First-principles data

According to transition-state theory on HSE06-D3(BJ)//r²SCAN+rVV10, the reaction O-H* + MoCl5 → O-MoCl4* + HCl at a full inhibitor layer of 3-hexyne (bound by hexyne + H* → C6H11*; 2.7 per nm²) on amorphous TiO2 with 4.1 OH per nm² (1.46 nm² cell, gas at 10 Pa) (remark: not checked against measurements; from a constrained structure, not a true saddle; one patch of a glass that a learned potential made; with estimated vibrations) has a log10 of net reaction events per site per second at 250 °C, disregarding competing reactions of 3.1, a log10 of net reaction events per site per second at 400 °C, disregarding competing reactions of 2.0 and a log10 of net reaction events per site per second at 550 °C, disregarding competing reactions of 1.4.
At the r²SCAN+rVV10 level, the reaction GeH3* + H* → GeH2* + H2(g) (elimination from an adsorbed fragment; the group's H leaves with the other site's H) at the two atoms of one dimer (Ge-GeH3 and Ge-H) on otherwise H-covered Si(001)-2×1 (2.36 nm² cell) shows a d(H–H) at the TS (bond formed) of 0.76 Å, a R(Ge-H) in the transition-state geometry, shorter of the two bonds broken of 2.49 Å, a R(Ge-H) in the transition-state geometry, longer of the two bonds broken of 2.74 Å and a lower bound on the imaginary frequency of the transition state of 76 cm-1.
According to r²SCAN+rVV10, the reaction O-H* + Hf(NEtMe)4 → O-Hf(NEtMe)3* + HNEtMe (Hf(NEtMe)4 = tetrakis(ethylmethylamido)hafnium) at a full inhibitor layer of (dimethylamino)trimethylsilane (bound by SiMe3(NMe2) + H* → SiC3H9* + C2H7N; 2.8 per nm²) on OH-terminated amorphous SiO₂ (4.1 OH nm⁻²) (1.45 nm² cell) (remark: an unconfirmed saddle; one patch of a glass that a learned potential made; the slab has a lower form) has a QTAIM charge of the reacting O atom at the transition state of -1.60 e, a QTAIM charge of the reacting H atom at the transition state of 0.46 e, a QTAIM charge of the reacting Hf atom at the transition state of 2.43 e and a QTAIM charge of the reacting N atom at the transition state of -1.17 e.
According to DFT (PBEsol), interstitial Al in IrAl (Pm-3m) (remark: the same calculation in r2SCAN missed its lab check on diffusion in compounds; pairs of vacancies form at almost no cost in this crystal; a lower path may exist) has a diffusion activation energy Q, E_f + Em, stoichiometric composition at 300 °C of 8.89 eV.
At the PBE0-D3(BJ) level, gaseous [Bi(OSiMe3)3]2 shows a closest Bi-O separation between the central atom and its ligands of 2.035 Å, a longest Bi-O bond length, centre to ligand of 2.648 Å, an intrinsic atomic orbital charge on the central Bi of 1.54 e, a Bader charge of the central Bi atom of 1.95 e and an internuclear distance between the central atoms of 3.834 Å.
At the transition-state theory on optB88-vdW//r²SCAN+rVV10 level, the reaction Ru(acac)2(CO)2 → Ru(acac)(CO)2* + acac* (Ru(acac)2(CO)2 = bis(acetylacetonato)dicarbonylruthenium) on OH-terminated amorphous Ta₂O₅ (4.7 OH nm⁻²) (1.27 nm² cell, gas at 10 Pa) (remark: r2SCAN+rVV10 missed its lab check on sticking probabilities; crowded by its periodic images; from a constrained structure, not a true saddle; one patch of a glass that a learned potential made; the slab has a lower form; with estimated vibrations) shows a decadic logarithm of the rate coefficient in s⁻¹ for reaction out of the adsorbed state at 250 °C of -6.1.
At the LAK with a full core hole on r²SCAN geometries level, the mean spectrum of 8 random O atoms in In-Ga-Zn oxide (amorphous, 1:3:2 metal atomic ratio) (defect-free, quenched sample 2, 1 eV broadening, energy scale calibrated to ZnO's measured peak) (remark: such values missed their lab check; a learned potential made the glass) shows an O K-edge absorption onset at a cross section of 0.25 Mb of 532.40 eV, an O K-edge absorption centroid position in the 528–548 eV window of 538.57 eV and an O K-edge absorption peak energy (single peak) of 534.6 eV.
At the vdW-DF2 level, TaF₅ adsorbed on the clean W(110) surface (coverage 0.88 per nm², intact) (remark: the same calculation in r2SCAN+rVV10 missed its lab check; counts from the monomer, though the vapour can be largely dimers; at best metastable, as a reacted form is lower in r2SCAN+rVV10) shows a ΔE_ads (negative means binding) of -1.24 eV.
According to r²SCAN-D4/SMD//B3LYP-D4 with no outer waters and a literature proton hydration energy, the acid dissociation [Fe(OH)₂(H₂O)₃] ⇌ [Fe(OH)₃(H₂O)]⁻ + H₂O + H⁺ in aqueous solution (remark: the same calculation in ωB97M-V/SMD missed its lab check; the method's mean absolute error on like measurements is 4.0 log units) has an acid dissociation constant (pKa) at 25 °C of 13.9.
At the r²SCAN+rVV10 level, a surface Ru atom (bonded to O and 9 Ru, and to N of the adsorbate; 0.9 Å below the adsorbate-free surface's top heavy atom) beside intact adsorbed ZrCp(NMe2)3 on Ru(0001), with a quarter layer of O in hcp hollows (2×2) (coverage 0.99 per nm²) shows an interatomic distance between bonded Ru and O atoms of 2.11 Å, a d_min(Ru–Ru) of 2.55 Å, a maximum Ru–Ru bond length of 2.93 Å and a Ru–N(ads) bond length of 2.22 Å.
At the r²SCAN+rVV10 level, the reaction Ge-O + H2O → Ge-OH + H-O of one molecule with one Ge-O bond in amorphous GeO₂ network (at one 1.76 Å bond picked as typical, with the attacked Ge bonded to 4 O, and the leaving O to 2 Ge at an angle of 126° to the bond, in the product) (remark: a learned potential made the glass; other bonds change too) shows a Ge···O separation of the attacked centre and the leaving atom of 4.14 Å, a distance of the molecule's oxygen atom from the attacked germanium atom of 1.79 Å, an O(molecule)–H(transferred) distance of 3.31 Å and a separation between the departing oxygen and the hydrogen being transferred of 0.97 Å.
At the DFT (PBEsol) level, the Σ9 (111)/(-1-15)[1-10] asymmetric tilt grain boundary in rock-salt HfN (remark: not checked against measurements; a lower structure may exist) shows an interfacial work of separation of 3.15 J m⁻².
According to r²SCAN+rVV10, the band of the Ge-H stretch of GeH2 bonded to two Si (the higher in wavenumber of 2 such; one mode per cell) at the reacting site before the step H* + H* → H2(g) (with both atoms from the first of two neighbouring top atoms that aren't dimerised (SiH-H and GeH-H); each site atom also has an outer H) on H-covered Si(001)-2×1 (2.4 nm² cell) has an ω_harm of 2122 cm-1, a fundamental frequency in the Morse oscillator model of 2044 cm-1 and a harmonic frequency ω of the deuterated analog (D for H) of 1512 cm-1.
At the r2SCAN meta-GGA level, a Ga atom (bonded to 4 O at 1.77 to 1.92 Å) in a-InGaZnO₄ obtained at a quenching rate of 270 K ps⁻¹ (defect-free, quenched sample 5) (remark: such values missed their lab check; a learned potential made the glass) shows a ⁷¹Ga C_Q of 28.2 MHz and a quadrupolar asymmetry of 0.55.
At the r²SCAN+rVV10 level, a short-circuited Mo(110)/Hf₀.₅Zr₀.₅O₂(001)/Mo(110) capacitor with a polar Pca2_1 film (8 cation planes thick, ordered alloy, bcc Mo strained to fit the film, abrupt single-domain model, polarization counted from cubic fluorite, with Ta in place of all the outermost cations and 1/2 O added for each outermost cation at its top interface, polarized toward the top interface, planes counted from the interface that the polarization points away from) (remark: not checked against measurements) shows a LDOS at EF (cation plane 7) of 0.013 per eV per cation and a LDOS at EF (cation plane 8) of 0.24 per eV per cation.
At the ωB97M-V//ωB97X-D3(BJ) level, gaseous GaF3(SMe2) (name: (dimethyl sulfide)trifluorogallium) shows a S 3p AO contribution to the ionized MO (vertical ionization) of 68 %, a F 2p AO contribution to the ionized MO (vertical ionization) of 14 %, a H 1s AO contribution to the ionized MO (vertical ionization) of 10 % and a hole-orbital RMS radius (vertical ionisation) of 1.8 Å.